Crystal	Symmetry	System	Functional	Remark	Result
InF3(01-12)	-	ligand transfer F* + SiCl4 → Cl* + SiFCl3, which hands Cl to a top In atom (originally bonded to 6 F; already with 2 Cl in place of as many F), 1.17 nm² cell	ωB97M-V//r2SCAN+rVV10	not checked against measurements; a state may be metastable	ΔE (separated reactants → separated products, most stable surface structure found) -0.48 eV
hydroxylated (0001) surface of α-Al2O3 with a bridging OH density of 15.3 nm⁻²	-	reaction O-H* + MnCp2 → O-Mn(C5H5)* + CpH (first ligand exchange), 1.37 nm² supercell	r2SCAN+rVV10	this method missed its lab check on barriers; a higher saddle may lie on the way; a spin crossing wasn't calculated; the saddle covers only a later part of the step	surface reaction barrier from the adsorbed reactant, E_act 0.96 eV; TS energy vs. separated reactants -0.16 eV
titanium (Ti)	P63/mmc	Se substituting for Ti at the unstable stacking fault for 1/3[-12-10] slip on (10-10)	PBEsol on r2SCAN geometries	not checked against measurements	segregation energy at the site closest to the fault plane (negative = bound) 0.225 eV; E_seg at the most stable site near the fault, negative for binding -0.477 eV
pristine (111) facet of Au	-	ordered monolayer of the carboxylic acid C12H22O2 (R-COOH → RCOO* + ½ H2, R = undec-10-enyl), 5.49 molecules/nm², 2 per cell	BEEF-vdW on rev-vdW-DF2 geometries	this kind of calculation missed its lab check; such changes were mostly too negative; without the herringbone reconstruction	coating-induced work function change -0.39 eV
a-InGaZnO4 obtained at a quenching rate of 3 K ps⁻¹	-	Ga atom (bonded to 5 O; 2.60 Å from the defect) at interstitial H (charge +1; as a hydroxyl; nearest metals Ga at 2.3 Å, Ga at 2.6 Å, In at 2.8 Å, Zn at 2.9 Å and In at 3.0 Å)	r²SCAN	not checked against measurements; a learned potential made the glass; includes a lasting rearrangement of the glass; without the cell's charged background, about 0.2 eV higher per unit of positive charge; with the core hole its sign may differ	Ga 1s binding energy shift in the initial-state approximation, relative to the Ga mean in the pristine film -0.41 eV; initial-state contribution to the Ga 1s binding energy shift, referenced to the same atom with no defect present -0.29 eV
the gas-phase protolysis MoF5 + (CH3)2NNH2 → Mo(CH3N(CH3)NH)F4 + HF	-	-	ωB97X-D3(BJ)	-	Mo-N distance (new bond, first product) 1.98 angstrom; Mayer bond order of the new Mo-N bond in the first product 1.59; Hirshfeld charge of Mo in the first product 0.92 e; d(H–F) of the new bond in the second product 0.93 angstrom; MBO(H–F) for the new bond in the second product 0.97
sulfur at the (11-22)[1-100] symmetric tilt grain boundary in hcp ruthenium	-	one solute per 0.95 nm² of boundary area	GGA-PBEsol	only its sign in r2SCAN was checked against measurements	effect of solute on work of separation, per solute atom, Rice-Wang (positive = cohesion-enhancing, negative = embrittling), without solute rearrangement to other surface sites -3.03 eV
Mo(110)/amorphous Al2O3/Mo(110) stack	-	Al atom (bonded to 3 O at 1.82 to 1.86 Å and 3 Mo at 2.78 to 3.00 Å; 2.3 Å into the amorphous Al2O3 from the electrode's outer plane) in a stack	r2SCAN ΔSCF	atoms' shifts narrowly missed their lab check; one small model of the interface; the stack has a lower, rebuilt form; the shift's zero is unsure by a few tenths of an eV; the frozen core made Al's shifts 12% off in test molecules	ΔE_B(Al 2p) relative to the a-Al2O3 average taken 3–5.5 Å from the metal electrode -1.24 eV
clean (100) facet of TiN	-	ordered monolayer of the alcohol C10H5F17O (R-OH → RO* + ½ H2, R = 1H,1H,2H,2H-perfluorodecyl)	r2SCAN+rVV10 on rev-vdW-DF2 geometries	this kind of calculation missed its lab check	most stable coverage by energy per molecule (among 2.8, 3.2 and 3.74) 3.20 molecules/nm²
free-standing HfO2 slab (parent phase: polar orthorhombic Pca21, orientation: (101), cation layers: 8)	-	polar axis [001], coverage of 2 H2O per 36 Å² on each face, with 1 H⁺ per 36 Å² shifted from the positive face to the negative face	r2SCAN+rVV10	not checked against measurements; the bare film is only metastable; sensitive to the arrangement of H	ionization potential change ΔI compared with the bare slab (bulk valence band top to vacuum level, both faces averaged) -0.57 eV
zincblende zinc sulfide	-	P substitutional on S (P_S), overall spin moment 0 μB when the defect charge is +3, 1 μB when it is +2	HSE	it has rearranged away from the named sites; one charge is never the lowest (negative U)	configuration-coordinate difference ΔQ between the q = +3 and q = +2 equilibrium geometries 8.42 amu^½ Å; largest atomic displacement between the +3 and +2 charge states 0.70 angstrom
tetragonal PbTiO3	P4mm	Ir on Pb's site	HSE	-	zero-phonon line for electron capture in charge state 0 1.69 eV; Franck–Condon shift for electron capture at charge 0 0.89 eV; average vibrational quantum for electron capture by a centre of charge 0 67 meV; Huang–Rhys factor S (lower bound, electron capture, q = 0) 13.4; classical activation energy for non-radiative electron capture by a centre of charge 0 0.18 eV; peak emission energy E_em for electron capture at charge 0 (if radiative) 0.80 eV
Ce-doped polar orthorhombic Hf0.5Zr0.5O2 (Pca2₁) with Ce on 12.5% of cation sites	-	(111) epitaxial film, biaxial strain of 0%, alloy modelled by one Hf14Zr14Ce4O64 SQS, spatially uniform switching by oxygen transit through the metal planes, via Pbcm	HSE06 on r2SCAN+rVV10 geometries	-	calculated electronic band gap (at the transition state) 3.8 eV
half-SH, half-H terminated Ge(100)-(2×1) surface (one of each per dimer, every SH on the same side of the row)	-	etch step (*Ge)2(*GeH)Ge(SH) + HF(g) + H2O(g) → (*Ge)2(*GeH)GeF + H2O(g) + H2S(g) (HF replacing SH, with H2O as the proton's relay), the site Ge atom begins bonded to S at 2.26 Å and to Ge at 2.45, 2.46, 2.50 Å, 1.28 nm² lateral cell	r2SCAN+rVV10	this method missed its lab check on barriers	forward activation barrier starting from the adsorbed reactant 1.09 eV; E_TS relative to the separated reactants -0.07 eV; reverse barrier from the adsorbed products 0.09 eV; maximum energy climb along the path through desorption, from any state to a later one 1.35 eV
amorphous Ga-Zn oxide (Ga:Zn = 5:1)	-	Ga atom (bonded to 4 O; to 5 O without the defect; 2.34 Å from the defect) at an O vacancy with one H 2.8 Å away (charge -1; as H on metal; the missing O was bonded to 3 Ga; the metals nearest to the vacant site are Ga at 1.5 Å, Ga at 1.6 Å, Ga at 2.3 Å, Ga at 2.9 Å and Ga at 3.1 Å)	r²SCAN	such values missed their lab check; a learned potential made the glass; metals trap two of the electrons	C_Q (e²qQ/h) of ⁷¹Ga 24.0 MHz; quadrupole asymmetry parameter η 0.86
β-Si3N4(0001) with 6.0 OH and 6.0 NH per nm²	-	C atom (bonded to 3 H and Al; one of 2 alike) of intact adsorbed AlMe2Cl, coverage 0.67 per nm²	r2SCAN on r2SCAN+rVV10 geometries	the surface is metastable, as it has a lower form; a bond of the surface opens	C Bader charge (ground state) -0.68 e; Bader charge on core-ionised C, counting the hole's positive charge -1.37 e; Bader electrons gained by the adsorbate upon core-hole creation (overestimates the charge transfer) 0.07; range of initial-state C 1s core-level shifts among like atoms (max − min) 0.05 eV
bixbyite indium oxide	-	native O interstitial complexed with a Ga substitutional on In (O_i–Ga_In), lowest formation energy configuration for each q	DD-r2SCAN	not checked against measurements	relaxation volume of the defect with charge 0 -0.5 Å3; minimum dE_f/dε over defect orientations for biaxial tensile strain in the (001) plane, charge state 0 -16 meV/%; maximum dE_f/dε over defect orientations for biaxial tensile strain in the (001) plane, charge state 0 37 meV/%; lowest slope of formation energy vs. tensile strain among defect orientations, uniaxial stress along [110], charge 0 -42 meV/%; strain derivative of the defect formation energy for uniaxial stress along [110] (tensile strain positive), charge state 0, maximum over defect orientations 33 meV/%
diamond cubic silicon	Fd-3m	substitutional Se complexed with substitutional In (Se_Si–In_Si), charge 0, spin 1/2, about C3v symmetry, nucleus: Si with 3 Si at 2.34 Å and 1 Se at 2.48 Å, with the most spin, mean of 3 alike	DD-PBE0 on HSE06 geometries	probably depends on the cell's size	net spin within the atom's Voronoi cell 0.112 electrons
amorphous In-Zn oxide (In:Zn = 2:1)	-	O atom (bonded to 3 In and 1 Zn; 3.42 Å from the defect) at interstitial H (charge -1; as a hydroxyl; nearest metals Zn at 2.2 Å, In at 2.3 Å, In at 2.4 Å, In at 2.6 Å and Zn at 2.7 Å)	LAK on r2SCAN geometries	such values missed their lab check; a learned potential made the glass; it may ionize in a larger cell; metals trap two of the electrons, and in HSE06 such forms are almost never as stable as charge +1; includes a lasting rearrangement of the glass	¹⁷O quadrupolar coupling constant C_Q 2.17 MHz
non-crystalline In–Ga–Zn oxide with [In]:[Ga]:[Zn] = 1:4:1	-	O atom (neighbours Ga at 1.84 Å (which has 4 O), Ga at 1.90 Å (5 O), Ga at 1.91 Å (3 O); 2.96 Å from the defect) at an O vacancy (charge 0; the missing O was bonded to 1 In and 2 Ga; nearest metals Ga at 1.3 Å, Ga at 1.7 Å, In at 2.5 Å, Ga at 3.1 Å and Ga at 3.4 Å), broadened by 1 eV, energy scale aligned to the experimental peak of ZnO	LAK with a full core hole on r2SCAN geometries	not checked against measurements; a learned potential made the glass	σ_peak (O K-edge absorption, 1st of 2 peaks) 1.07 Mb; oxygen K-edge photoabsorption cross section at peak 2 of 2 0.96 Mb
aqueous oxidation of the Si-B bond of SiH2(OH)-BH3⁻ (a cluster model of boron-doped silicon) by H2O2 with NH3	-	3 extra waters included explicitly, relative to the preassociated etchant at 1 M, single-step oxidation path	ωB97M-V/C-PCM//B3LYP-D4	this method missed its lab check	Gibbs free energy of association of the separated reactants into the reactant complex at 25 °C 20.8 kJ mol⁻¹; ΔG‡ relative to separated reactants (Si-O and B-O forming, Si-B and O-O breaking, 25 °C) 115.5 kJ mol⁻¹; relative Gibbs energy of the post-reaction complex (25 °C, separated reactants as zero) -459.2 kJ mol⁻¹
(001)-oriented polar orthorhombic Hf0.5Zr0.5O2 (space group Pca2_1) between short-circuited nitrogen-terminated TiN(111) electrodes	-	cation-ordered alloy, 8 cation planes thick, rocksalt TiN coherently strained to the film, sharp interfaces, no domain walls, P with respect to cubic fluorite, hydrogen excess of 1/2 per outermost cation at the upper interface, P away from that interface	PBEsol on r2SCAN+rVV10 geometries	not checked against measurements; an electrode reconstructed; an electrode reconstructed in the reference capacitor; includes any change in the interface's reconstruction	H uptake energy of the interface relative to the stoichiometric interface and H2 at 0 K, uncorrected -1.32 eV per H added
near-interface As_Si in the SiO2/Si3N4 system	-	at a depth of 1.1 Å in amorphous SiO2 from interface 2, with 1 N and 3 O nearest neighbors	HSE	one site in one model; this method missed its lab check	ε_vert(0→-1) − E_VBM(a-Si3N4) 2.76 eV; lattice relaxation energy following the vertical 0 → -1 transition 1.59 eV; ε_vert(-1→0) − E_VBM(a-Si3N4) 0.04 eV; lattice relaxation energy following the vertical -1 → 0 transition 1.13 eV; configuration-coordinate difference ΔQ between the 0 and -1 charge states 3.0 amu^½ Å
calcium oxide (CaO)	Fm-3m	tensile axis ∥ [111], all other σ_ij = 0	HSE06 on r2SCAN geometries	the same calculation in r2SCAN missed its lab check; in r2SCAN an instability sets in before the peak	ideal tensile strength estimated at the r2SCAN peak strain 55.7 GPa
6-coordinate surface site on α-AlF3(01-12)	-	ligand transfer F* + HBr → Br* + HF, which hands Br to a top Al atom (originally bonded to 6 F), 1.92 nm² supercell	ωB97M-V//r2SCAN+rVV10	r2SCAN+rVV10 missed its lab check on barriers; a higher saddle may lie on the way; a lower path may exist	forward activation barrier starting from the adsorbed reactant 1.12 eV; E_TS relative to the separated reactants 0.27 eV; reverse barrier from the adsorbed products 1.38 eV; maximum energy climb along the path through desorption, from any state to a later one 1.44 eV
adsorbed layer of atomic nitrogen on the Si/Ti-terminated TiSi(210) surface	-	axes b < c < a, 10.3 N atoms/nm²	rev-vdW-DF2	this method missed its lab check on pure metals; the layer reconstructs the surface, and other reconstructions may be lower; metastable, as a structure with one of the layer's atoms under the surface lies lower	layer adsorption energy per N atom, referenced to NH3(g) minus 3/2 H2(g), exothermic negative -0.22 eV
reaction CHCCHC* → 2 CHC* on Ni/Si-terminated NiSi(010) (axes b < a < c)	-	-	optB88-vdW//rev-vdW-DF2	the same calculation in rev-vdW-DF2 missed its lab check; the surface itself rearranges	activation barrier relative to the adsorbed reactant 1.28 eV
reaction Ir(C2H4)2(Cp)* + O* → Ir(cyclo[CCHCHCHCH])(C2H4)2* + OH* on Ir(100)	-	-	harmonic transition-state theory on RPBE//rev-vdW-DF2	a lower minimum lies just before the saddle; DFT didn't follow the whole path	log10 of the forward rate constant in s⁻¹ at 200 °C, per site at unit coverages 9.8; log10 of the forward rate constant in s⁻¹ at 300 °C, per site at unit coverages 10.2; log10 of the forward rate constant in s⁻¹ at 400 °C, per site at unit coverages 10.5
O3 adsorbed on Rh(111) already carrying 9.9 CO adsorbates per square nanometre	-	supercell area of 1.01 nm²	optB88-vdW//rev-vdW-DF2	the same calculation in rev-vdW-DF2 missed its lab check on clean surfaces; it may split as it lands	adsorption energy ΔE_ads (exothermic negative) -2.21 eV
vacant O site near the boundary between non-crystalline HfO2 and non-crystalline SiO2 (model 2)	-	1.0 Å into the amorphous HfO2 from interface 1, total charge +2, reaction: H in the O vacancy + H on a nearby anion → the vacancy + H2	HSE	one path at one site in one model; the reactants have a lower arrangement; not checked against measurements	forward reaction barrier 0.79 eV; energy difference between final and initial states, E_f − E_i 0.63 eV
pristine (111) facet of Ag	-	ordered monolayer of the phosphonic acid C2H7O3P (R-PO(OH)2 → RPO3H* + ½ H2, R = ethyl), 4.63 molecules/nm², 1 per cell	rev-vdW-DF2	this kind of calculation missed its lab check; such changes were mostly too negative	coating-induced work function change -0.87 eV
cubic SrTiO3	Pm-3m	As on O's site	r²SCAN	-	number of unpaired electrons per defect of charge +7 0.0; number of unpaired electrons per defect of charge +6 1; number of unpaired electrons per defect of charge +5 0.0; number of unpaired electrons per defect of charge +3 0.0; number of unpaired electrons per defect of charge +1 0.0; number of unpaired electrons per defect of charge -1 0.0